aqueous conversion of [MoO2(C2H4NO2)(OH)(H2O)] (distorted octahedral, singlet, ligand bound by 1 amine N and 1 carboxyl O) to [MoO3(C2H5NO2)] (tetrahedral, singlet, ligand bound by 1 carboxyl O, protonated at amine N), balanced by liquid water; ligand, in any protonation state: glycinate by LC-ωPBE-D3(BJ)/SMD//B3LYP-D4 with no outer waters (remark: not checked against measurements) -> change in standard Gibbs free energy at 25 °C 3.5 kJ mol⁻¹
SnO2 (P42/mnm) with Si on 6.25% of the Sn sites (1.7×10²¹ cm⁻³), periodic array of neutral dopants, at the undoped r2SCAN lattice, no spin-orbit coupling by HSE06 on r2SCAN geometries (remark: not checked against measurements) -> free carriers per dopant in the host bands 0.00, computed undoped host band gap 2.827 eV, computed gap between occupied and unoccupied bands of the doped supercell at the sampled k-points 2.563 eV
the reaction Ta(NH3)Cl2* → TaCl2* + NH3* on N-terminated ε-TaN(10-11) by rev-vdW-DF2 (remark: this method missed its lab check; the barrier may be too low, as DFT didn't follow the whole path) -> barrier height from the adsorbed reactant to the transition state 0.42 eV
aqueous complexation reaction [Mn(H<sub>2</sub>O)<sub>6</sub>]2+ + C<sub>6</sub>H<sub>5</sub>N<sub>3</sub> = [Mn(C<sub>6</sub>H<sub>5</sub>N<sub>3</sub>)(H<sub>2</sub>O)<sub>5</sub>]2+ + H<sub>2</sub>O, ligand, in any protonation state: benzotriazole by ωB97M-V/SMD//B3LYP-D4 with 12 explicit outer waters (remark: this method missed its lab check; the method's mean absolute error on like measurements is 1.8 log units) -> binding constant expressed as log10 K at 25 °C 0.2, ΔG°_rxn(25 °C) -1.4 kJ mol⁻¹
Cu–Kr pair (neutral atoms, isolated), lowest electronic state found, positive when Kr carries the partial positive charge by scalar-relativistic r2SCAN -> μ(R = 1.2 Å) 2.32 D, μ(R = 1.3 Å) 2.48 D, μ(R = 1.4 Å) 2.66 D, μ(R = 1.5 Å) 2.83 D, μ(R = 1.6 Å) 2.97 D, μ(R = 1.8 Å) 3.11 D
first intermediate in the aqueous cleavage of the Si-O bond of Si(OSiH3)(OH)2-OSiH3 (a cluster model of SiO2) by water (helped by acetic acid), 3 further explicit waters, etchant at 1 mol/L, associative path; at this point: adduct by ωB97M-V/SMD//B3LYP-D4 -> Si(central)–O(leaving) Wiberg index 0.67, intrinsic atomic orbital partial charge on the central silicon atom 1.87 e, IAO partial charge of the leaving oxygen atom -1.03 e
orthorhombic PdSn, after r2SCAN structural relaxation, unit cell with b < a < c by PBEsol -> a-axis ρ₀λ figure of merit in the constant-mean-free-path approximation 15.6 ×10⁻¹⁶ Ω m², ρ₀λ product along b (constant mean free path approximation) 15.3 ×10⁻¹⁶ Ω m², product of bulk resistivity and electron mean free path for current along c, with constant mean free path 20.6 ×10⁻¹⁶ Ω m², ρ<sub>0λ</sub> from the directionally averaged conductivity in the constant-mean-free-path approximation 16.8 ×10⁻¹⁶ Ω m²
HF adsorbed on hydroxylated rutile SnO2(110), with 4.7 terminal OH and 4.7 bridging OH per nm², coverage 0.78 per nm², intact by RPA+rSE@PBEsol//r2SCAN+rVV10 (remark: not checked against measurements; partly dissociated, with a bond stretched by over 18%; depends on the slab's thickness) -> adsorption energy, defined as E(adsorbate/surface) − E(surface) − E(free adsorbate) -0.62 eV
Si in place of Al at the 180° domain wall on (10-10) in wurtzite AlN, the zigzag inversion boundary IDB*, charge +1, one defect per 185 Å² of wall, wall moving held flat by r2SCAN+rVV10 (remark: not checked against measurements) -> total barrier to moving the same area of domain wall with no defect present 6.034 eV
Nb2B3 [Cmcm] by PBEsol (remark: not checked against measurements) -> electron-phonon interaction constant lambda 0.374, transport electron-phonon coupling constant λ<sub>tr</sub> along a 0.382, transport electron-phonon coupling constant λ<sub>tr</sub> along b 0.380, transport electron-phonon coupling strength λ<sub>tr</sub> for current along c 0.364, logarithmic average phonon frequency ω<sub>log</sub> 36.6 meV
In-Ga-Zn oxide (amorphous, 4:2:3 metal atomic ratio), O atom (bonded to 2 In and 2 Zn; 2.21 Å from the defect) at interstitial H (charge -1; as a hydroxyl; nearest metals Zn at 2.3 Å, Zn at 2.5 Å, Zn at 2.7 Å, In at 2.7 Å and In at 2.8 Å) by r2SCAN (remark: such values missed their lab check; a learned potential made the glass; it may ionize in a larger cell; metals trap two of the electrons, and in HSE06 such forms are almost never as stable as charge +1) -> C_Q(¹⁷O) 3.12 MHz, asymmetry parameter of the nuclear quadrupole interaction 0.79
a free-standing (010) film of 5 cation layers cut from antipolar orthorhombic (Pbca) HfO2, indexed on a 10.0 × 5.2 × 5.0 Å cell, bare by PBEsol on r2SCAN+rVV10 geometries (remark: not checked against measurements) -> γ<sub>surf</sub> (mean of both faces) 1.8 J/m², total energy relative to the bulk m-phase (P21/c) 612.4 meV per cation, parent bulk phase energy with the monoclinic (P21/c) bulk set to zero 42.3 meV per cation, vacuum-level difference ΔE<sub>vac</sub> between the two sides (absolute value) 0.00 eV
O interstitial in 4:1:1 (In:Ga:Zn) amorphous In-Ga-Zn oxide, at a site where it relaxes in charge state 0 to a peroxide ion, with O–In bonds of 2.22, 2.30 and 2.30 Å on one O and 2.16 and 2.17 Å on the other by HISS (remark: a learned potential made the glass; not checked against measurements, and a related check on crystals missed; a single hole may be bound too weakly; one site in one model; includes a lasting rearrangement of the glass) -> acceptor level (0/−) below E<sub>c</sub> 0.62 eV, double acceptor level (−/2−) below E<sub>c</sub> 1.63 eV, acceptor level (0/−) above E<sub>v</sub> 2.36 eV, double acceptor level (−/2−) above E<sub>v</sub> 1.35 eV
H<sub>2</sub> on Mo(111) by rev-vdW-DF2 (remark: this method missed its lab check) -> energy of adsorption (negative = exothermic) -0.22 eV
indium zinc oxide (amorphous, 1 In per 3 Zn), O atom (bonded to 4 Zn; 3.55 Å from the defect) at an O vacancy holding one H (charge +1; as H on metal; the missing O was bonded to 1 In and 3 Zn; nearest metals Zn at 1.9 Å, Zn at 2.0 Å, In at 2.3 Å, Zn at 2.4 Å and Zn at 3.1 Å) by r2SCAN (remark: not checked against measurements; a learned potential made the glass; without the cell's charged background, about 0.2 eV higher per unit of positive charge; with the core hole its sign may differ) -> initial-state O 1s binding energy relative to the average for oxygen in the defect-free film 0.23 eV, initial-state chemical shift of the O 1s XPS binding energy from the same atom's defect-free value 0.13 eV
wurtzite GaN with Sb on 4.17% of the cation sites, stress-free, one quasi-random Ga46Sb2N48 cell, single domain by HSE06 (remark: the same calculation in r2SCAN+rVV10 missed its lab check; functionals disagree widely) -> piezoelectric coefficient d<sub>33</sub> 1.5 pm/V, film piezoelectric modulus d33,f under substrate clamping, along c 0.93 pm/V